{"formula": "an isolated pair of neutral Ru and Bi atoms", "case": "lowest electronic state found, head-on collision, by centre-of-mass energy", "xc": "scalar-relativistic MP2", "remark": "not checked against measurements; lacks spin-orbit coupling, which matters here; less sure, as one determinant describes the pair poorly", "classical turning point at 100 eV [Å]": 1.268}
{"formula": "IrF⁻ + CO channel of dissociative attachment to IrF(CO) in the gas phase", "xc": "PBE0-D3(BJ)//ωB97X-D3(BJ)", "remark": "not checked against measurements", "thermodynamic threshold energy at 0 K [eV]": 1.34}
{"formula": "gas-phase ligand-exchange reaction AlF3 + BH3 → AlHF2 + BH2F", "xc": "collision-limit rate theory on ωB97M-V//ωB97X-D3(BJ)", "remark": "not checked against measurements; no saddle was found, and the real rate may be far lower", "log10 of an upper limit on the rate constant (cm³ molecule⁻¹ s⁻¹) at 100 °C in the high-pressure limit": -10.1, "log10 of an upper limit on the rate constant (cm³ molecule⁻¹ s⁻¹) at 200 °C in the high-pressure limit": -9.7, "log10 of an upper limit on the rate constant (cm³ molecule⁻¹ s⁻¹) at 300 °C in the high-pressure limit": -9.5, "log10 of an upper limit on the rate constant (cm³ molecule⁻¹ s⁻¹) at 400 °C in the high-pressure limit": -9.4}
{"formula": "Si0.5Ge0.5(100)-(2×1) surface, each dimer atom capped by one H", "case": "etch step (*Ge)2(*SiH)GeH + H(g) → (*Ge)(*SiH)GeH2 + *Ge• (H• breaking the Ge-Ge back bond), 1.22 nm² surface cell", "xc": "r2SCAN+rVV10", "remark": "one random arrangement of the alloy", "zero-point correction to ΔE_r, infinitely separated reactants to product [eV]": 0.19}
{"formula": "θ-CuAl2(001) slab with one Mg atom substituted at the Cu site 1.0 Å below its Al-terminated surface", "xc": "rev-vdW-DF2", "remark": "this method missed its lab check on pure metals", "formation energy of substitutional Mg on the Cu site (referenced to the elemental solids) [eV]": 1.07, "E_seg (vs. equivalent site 3.5 Å deep, negative when this site is preferred) [eV]": -0.56}
{"formula": "Heusler Cu2ScAl", "xc": "r²SCAN", "remark": "not checked against measurements", "ballistic-limit conductance per cross-sectional area, current crossing the (001) plane [×10¹⁵ S/m²]": 0.572, "ballistic-limit conductance per cross-sectional area, current crossing the (110) plane [×10¹⁵ S/m²]": 0.596, "ballistic-limit conductance per cross-sectional area, current crossing the (111) plane [×10¹⁵ S/m²]": 0.637, "⟨G/A⟩ in the ballistic limit, averaged over all plane normals [×10¹⁵ S/m²]": 0.606}
{"formula": "clean (100)-oriented TiN surface", "case": "reaction Mo(NtBu)2(NMe2)2 → Mo(NtBu)2(NMe2)* + NMe2* (Mo(NtBu)2(NMe2)2 = bis(tert-butylimido)bis(dimethylamido)molybdenum) at a full inhibitor layer of trimethoxy(propyl)silane (bound by Si(nPr)(OMe)3 → SiC5H13O2* + CH3O*; 1.7 per nm²), less one molecule per cell,, 1.78 nm² supercell", "xc": "rev-vdW-DF2//r2SCAN+rVV10", "remark": "not checked against measurements; from a constrained structure, not a true saddle", "TS energy relative to separated reactants [eV]": 1.06, "ΔE‡ (from the adsorbed state) [eV]": 1.44, "change in transition-state energy on inhibition, inhibited minus uninhibited, most favourable site on each surface [eV]": 3.24}
{"formula": "Si(100)-(2×1), with one H on each dimer atom", "case": "C atom (in C6H10; bonded to 2 H and 2 C; one of 2 alike) of reacted 3-hexyne (inserted into a surface Si-Si bond), coverage 0.85 per nm²", "xc": "PBEsol ΔSCF on r2SCAN+rVV10 geometries", "remark": "not checked against measurements; other products may be lower", "core-level C 1s binding-energy shift (relative to C bonded to 2 H and 2 C in gaseous hexyne) [eV]": -1.75}
{"formula": "amorphous In-Ga-Zn-O (In:Ga:Zn = 2:1:1)", "case": "In atom (neighbours O at 2.14, 2.19, 2.20, 2.22, 2.31 and 2.34 Å; nearest metal In at 3.30 Å; 4.3 Å from the defect) at an O vacancy (charge +1; the missing O was bonded to 3 In and 1 Zn; nearest metals In at 1.9 Å, Zn at 2.2 Å, In at 2.3 Å, In at 2.4 Å and Ga at 3.3 Å)", "xc": "LAK on r2SCAN geometries", "remark": "not checked against measurements; a learned potential made the glass; the isotropic part lacks core polarization; this form is never the stable one in HSE06", "¹¹⁵In isotropic hyperfine coupling constant [MHz]": 80.0, "principal hyperfine parameter A_ii of ¹¹⁵In (smallest in magnitude) [MHz]": 77.0, "intermediate-magnitude principal value of the ¹¹⁵In hyperfine tensor [MHz]": 77.0, "principal hyperfine parameter A_ii of ¹¹⁵In (largest in magnitude) [MHz]": 86.0}
{"formula": "α-quartz SiO2", "sg": "P3_221", "case": "silicon-site lithium (Li_Si)", "xc": "DD-RSH-CAM", "remark": "this charge state isn't settled", "minimum Li–O interatomic distance in charge state +3 [Å]": 1.93, "off-centre displacement of the Li atom at charge +3 [Å]": 2.43, "minimum Li–O interatomic distance in charge state +2 [Å]": 1.72, "off-centre displacement of the Li atom at charge +2 [Å]": 2.14, "minimum Li–O interatomic distance in charge state 0 [Å]": 1.72, "off-centre displacement of the Li atom at charge 0 [Å]": 1.31}
{"formula": "C11b MoSi2(110) homojunction with an interfacial sulfur coverage of 7.1 atoms/nm²", "case": "bottom layer named first, in-plane close-packed directions parallel", "xc": "GGA-PBEsol", "remark": "the same calculation in r2SCAN missed its lab check; an idealized interface", "minimum work of separation [J/m²]": 0.69}
{"formula": "In-Zn-O in the amorphous phase (In:Zn at. ratio 1:2)", "case": "13 O atoms (those within 4 Å of the defect) at an O vacancy holding one H (charge -1; as H on metal; the missing O was bonded to 2 In and 2 Zn; nearest metals Zn at 1.9 Å, Zn at 2.0 Å, In at 2.2 Å, In at 2.4 Å and Zn at 3.3 Å)", "xc": "r²SCAN", "remark": "not checked against measurements; a learned potential made the glass; it may ionize in a larger cell; metals trap two of the electrons, and in HSE06 such forms are almost never as stable as charge +1; without the cell's charged background, about 0.2 eV higher per unit of positive charge", "mean initial-state O 1s core-level shift (CLS) in binding energy vs. the same atoms without the defect [eV]": 0.07}
{"formula": "alpha-Al2O3", "sg": "R-3c", "case": "aluminum-site tungsten (W_Al), lowest-energy configuration for each charge state", "xc": "r²SCAN", "remark": "the supercell may bias an open shell's anisotropy; not checked against measurements", "lowest eigenvalue of the elastic dipole tensor in charge state +1, with the Fermi level at the VBM (positive for lattice expansion) [eV]": 11.5, "intermediate principal component of the defect elastic dipole in charge state +1, Fermi energy at the valence-band maximum, positive for a defect that expands the host [eV]": 11.5, "P_max(q = +1, E_F = E_VBM), largest eigenvalue of the elastic dipole tensor (positive = expansion) [eV]": 19.2}
{"formula": "4H-SiC", "case": "oxygen–oxygen complex (O_C–O_i), 4H polytype, charge 0, C1 but nearly Cs symmetry, local vibrational mode: the 2nd highest of 3, an asymmetric Si-O-Si stretch", "xc": "RPBE at r2SCAN's lattice", "harmonic frequency [cm^-1]": 1089}
{"formula": "surface reaction AlH3_ads → AlH2_ads + H_ads on single-crystal Mo(110)", "xc": "rev-vdW-DF2", "remark": "this method missed its lab check", "E_TS − E_IS, with the adsorbed reactant as initial state [eV]": 0.29, "transition-state energy relative to the gas-phase reactant [eV]": -2.90}
{"formula": "cyclo[CH(SiI2)CHCHCHCH]* → cyclo[CH(SiI)CHCHCHCH]* + I* on Ni/Si-terminated NiSi(111)", "xc": "optB88-vdW//rev-vdW-DF2", "remark": "not checked against measurements", "ΔE_rxn (species adsorbed separately) [eV]": -0.26}
{"formula": "the gas-phase dissociative electron attachment e⁻ + SiEt → Si⁻ + C2H5", "xc": "ωB97M-V//ωB97X-D3(BJ)", "remark": "not checked against measurements", "thermodynamic threshold energy at 0 K [eV]": 1.56}
{"formula": "amorphous InGaZnO4 (cooled at 270 K/ps)", "case": "In atom (bonded to 6 O; 2.91 Å from the defect) at interstitial H (charge +1; as a hydroxyl; nearest metals Zn at 2.4 Å, In at 2.6 Å, Ga at 2.6 Å, In at 2.8 Å and In at 2.9 Å)", "xc": "HSE06 on r2SCAN geometries", "remark": "such values missed their lab check, which had only other elements; a learned potential made the glass", "¹¹⁵In nuclear quadrupole coupling constant (C_Q) [MHz]": -173}
{"formula": "Zn2SnO4", "sg": "P4122", "case": "Sb on Zn's site, on the 4c site with 4 O neighbours at a mean 1.99 Å, in the growth that favours it most, with chemical potentials relative to the elements of 0 eV for Sb and -0.92 eV for Zn", "xc": "r2SCAN with HSE06 band edges + a hydrogenic model with r2SCAN's band mass", "remark": "not checked against measurements", "formation energy at the VBM for charge state 0 [eV]": 1.96}
{"formula": "atomic O adsorbed on fluorinated bixbyite In2O3(111), with 10.1 F per nm²", "case": "coverage of 0.56 nm⁻²", "xc": "rev-vdW-DF2//r2SCAN+rVV10", "remark": "not checked against measurements; one of several forms of this termination; a bond of the surface opens", "E_ads (negative for stable adsorption) [eV]": -2.03, "adsorption energy with respect to 1/2 O2(g) [eV]": 1.05}
{"formula": "β-Si3N4(0001) with 6.0 NH2 and 6.0 NH per nm²", "case": "surface N atom (bonded to 2 H and Si, and to Hf of the adsorbate; level with the adsorbate-free surface's top heavy atom) beside intact adsorbed HfF4, coverage 0.67 per nm²", "xc": "PBEsol ΔSCF on r2SCAN+rVV10 geometries", "remark": "its lab check passed, but had no case like this", "N 1s XPS peak position on a binding-energy scale zeroed at the adsorbate-free surface's vacuum level and calibrated with one measured line [eV]": 403.17, "N 1s binding energy shift relative to the substrate peak [eV]": 2.62}
{"formula": "formation of WO(SiH3O)(SiH3)Cl2 from WO2Cl2 and Si2H6 via gas-phase addition", "xc": "r2SCAN-D4//ωB97X-D3(BJ)", "remark": "not checked against measurements", "H(TS) − H(separated reactants) at 298 K on the singlet (S = 0) surface [kJ mol⁻¹]": 112.1}
{"formula": "H interstitial in amorphous In-Ga-O (In:Ga = 1:2)", "case": "N = 180 atoms, sample 1, E_F − E_CBM = 0, with respect to ½H2", "xc": "HSE06 (relaxed in HSE06)", "remark": "a learned potential made the glass; the activation energy is too high, to judge by measurements; the highest saddle's energy is only estimated", "E_form,min + E_mig (long-range), charge +1 [eV]": 0.67}
{"formula": "P in place of one Ru atom in the top plane of the Al/Ru-terminated RuAl(110) surface", "xc": "RPBE on rescaled rev-vdW-DF2 geometries", "remark": "the same calculation in rev-vdW-DF2 missed its lab check on pure metals", "substitutional impurity formation energy (μ_P set by gaseous PH3 minus 3/2 H2, μ_Ru by bulk solid Ru) [eV]": -0.47, "E_seg (vs. equivalent site 4.2 Å deep, negative when this site is preferred) [eV]": -1.62}